At the r2SCAN meta-GGA level, a Zn atom (bonded to 4 O at 1.90 to 2.21 Å) in amorphous indium zinc oxide with an atomic In:Zn ratio of 1:3 (quenched, defect-free, sample ID 5) (remark: such values missed their lab check; a learned potential made the glass) shows a QCC C_Q for Zn-67 of -28.8 MHz and an asymmetry parameter η of the electric field gradient tensor of 0.85.
According to r2SCAN meta-GGA, a Zn atom (bonded to 5 O; 3.79 Å from the defect) at an O vacancy holding one H (charge +1; as H on metal; the missing O was bonded to 3 In and 1 Zn; nearest metals In at 2.0 Å, Zn at 2.2 Å, In at 2.2 Å, In at 2.7 Å and Zn at 3.3 Å) in amorphous indium zinc oxide with an atomic In:Zn ratio of 2:1 (remark: such values missed their lab check; a learned potential made the glass) has a QCC C_Q for Zn-67 of 19.8 MHz and an asymmetry parameter η of the electric field gradient tensor of 0.18.
At the r2SCAN meta-GGA level, a Zn atom (bonded to 4 O; 3.20 Å from the defect) at an O vacancy holding one H (charge +1; as H on metal; the missing O was bonded to 2 Ga and 1 Zn; nearest metals Ga at 2.1 Å, Zn at 2.3 Å, Ga at 2.4 Å, Ga at 3.0 Å and Zn at 3.2 Å) in amorphous gallium zinc oxide with an atomic Ga:Zn ratio of 1:2 (remark: such values missed their lab check; a learned potential made the glass; includes a lasting rearrangement of the glass) shows a QCC C_Q for Zn-67 of -11.5 MHz and an asymmetry parameter η of the electric field gradient tensor of 0.74.
According to HSE06 on r²SCAN geometries, a Zn atom (bonded to 4 O; 2.80 Å from the defect) at interstitial H (charge +1; as a hydroxyl; nearest metals Zn at 2.5 Å, Ga at 2.5 Å, Ga at 2.5 Å, Ga at 2.6 Å and Zn at 2.8 Å) in amorphous gallium zinc oxide with an atomic Ga:Zn ratio of 1:1 (remark: such values missed their lab check; a learned potential made the glass; includes a lasting rearrangement of the glass) has a QCC C_Q for Zn-67 of -12.5 MHz.
At the r2SCAN meta-GGA level, a Zn atom (bonded to 4 O at 1.93 to 2.09 Å) in amorphous gallium zinc oxide with an atomic Ga:Zn ratio of 1:5 (quenched, defect-free, sample ID 7) (remark: such values missed their lab check; a learned potential made the glass) shows a QCC C_Q for Zn-67 of -18.1 MHz and an asymmetry parameter η of the electric field gradient tensor of 0.69.
According to HSE06 on r²SCAN geometries, a Zn atom (bonded to 5 O at 2.01 to 2.15 Å) in non-crystalline In–Ga–Zn oxide with [In]:[Ga]:[Zn] = 1:1:4 (quenched, defect-free, sample ID 5) (remark: such values missed their lab check; a learned potential made the glass) has a QCC C_Q for Zn-67 of 18.8 MHz.
At the r2SCAN meta-GGA level, a Zn atom (bonded to 4 O; 2.78 Å from the defect) at an O vacancy holding two H (charge +2; as one H on metal and a hydroxyl; the missing O was bonded to 3 In and 1 Zn; nearest metals In at 2.1 Å, In at 2.1 Å, Zn at 2.5 Å, In at 2.6 Å and Zn at 3.2 Å) in amorphous In-Ga-Zn oxide (In:Ga:Zn = 2:1:3) (remark: such values missed their lab check; a learned potential made the glass) shows a QCC C_Q for Zn-67 of -20.8 MHz and an asymmetry parameter η of the electric field gradient tensor of 0.89.
According to r2SCAN meta-GGA, a Zn atom (bonded to 5 O; 2.60 Å from the defect) at an O vacancy holding one H (charge +1; as H on metal; the missing O was bonded to 3 Ga and 1 Zn; nearest metals Ga at 1.8 Å, Ga at 2.0 Å, Ga at 2.4 Å, Zn at 2.6 Å and Ga at 3.6 Å) in non-crystalline In–Ga–Zn oxide with [In]:[Ga]:[Zn] = 1:4:1 (remark: such values missed their lab check; a learned potential made the glass) has a QCC C_Q for Zn-67 of -30.5 MHz and an asymmetry parameter η of the electric field gradient tensor of 0.60.